DFT results

| Formula | Space group | Theory | Result |
|---|---|---|---|
| Sc$_2$PdPtGa$_4$ | Amm2 | r2SCAN | N(E$_F$) including spin-orbit coupling 0.37 per eV per atom |
| CaPdAu$_6$ | P4/mmm | r2SCAN | N(E$_F$) including spin-orbit coupling 0.36 per eV per atom |
| ZrTaRu | Cmcm | r2SCAN | N(E$_F$) including spin-orbit coupling 0.40 per eV per atom; cohesive energy including spin-orbit coupling 6.86 eV/atom |
| Sr$_2$CaMg$_3$Sn$_4$ | P-4m2 | r2SCAN | N(E$_F$) including spin-orbit coupling 0.30 per eV per atom |
| Ti4RhIr2 | R-3m | r2SCAN | N(E$_F$) including spin-orbit coupling 0.56 per eV per atom; cohesive energy including spin-orbit coupling 6.04 eV/atom |
| InPo | P6$_3$/mmc | r²SCAN+rVV10 | N(E$_F$) including spin-orbit coupling 0.018 per eV per atom |
| HfTiB$_4$ | P6/mmm | r2SCAN | N(E$_F$) including spin-orbit coupling 0.11 per eV per atom; cohesive energy including spin-orbit coupling 6.99 eV/atom |
| Bi$_4$Mn$_6$O$_{19}$ | I23 | r²SCAN+U | N(E$_F$) including spin-orbit coupling 0.35 per eV per atom |
| Sc4MgSnC2 | P-6m2 | r2SCAN | N(E$_F$) including spin-orbit coupling 0.37 per eV per atom |
| Mg$_2$HfTi | R3m | r2SCAN | N(E$_F$) including spin-orbit coupling 0.50 per eV per atom; cohesive energy including spin-orbit coupling 3.45 eV/atom |
| SrRhIrSn2 | P4/nmm | r2SCAN | N(E$_F$) including spin-orbit coupling 0.48 per eV per atom |
| UFeGeN | P4/nmm | r2SCAN | N(E$_F$) including spin-orbit coupling 0.81 per eV per atom |
| Zr4Ti2Sn3C3 | C2/c | r2SCAN | N(E$_F$) including spin-orbit coupling 0.39 per eV per atom |
| MnIn4SnSe8 | R3m | r²SCAN+rVV10 | N(E$_F$) including spin-orbit coupling 0.08 per eV per atom |
| YNiSn$_3$ | Pbcm | r2SCAN | N(E$_F$) including spin-orbit coupling 0.46 per eV per atom |
| Nb12CuSn3 | Pmmm | r2SCAN | N(E$_F$) including spin-orbit coupling 1.22 per eV per atom |
| ThCoGa | P-62m | r2SCAN | N(E$_F$) including spin-orbit coupling 0.65 per eV per atom |
| RuIrPdPt | P4mm | r2SCAN | N(E$_F$) including spin-orbit coupling 0.89 per eV per atom |
| Pd10Au11Sn3 | P4mm | r2SCAN | N(E$_F$) including spin-orbit coupling 0.22 per eV per atom |
| K$_2$AgSnBr$_6$ | I4/m | r²SCAN+rVV10 | N(E$_F$) including spin-orbit coupling 0.17 per eV per atom |
| RuPtGa2 | P4/mmm | r2SCAN | N(E$_F$) including spin-orbit coupling 0.24 per eV per atom |
| Sc$_2$Ni$_3$Pt$_3$ | Pmmm | r2SCAN | N(E$_F$) including spin-orbit coupling 0.54 per eV per atom; cohesive energy including spin-orbit coupling 5.43 eV/atom |
| NiPtCuGa | Pmmm | r2SCAN | N(E$_F$) including spin-orbit coupling 0.29 per eV per atom |
| Y4Ir2Pd | R-3m | r2SCAN | N(E$_F$) including spin-orbit coupling 0.50 per eV per atom |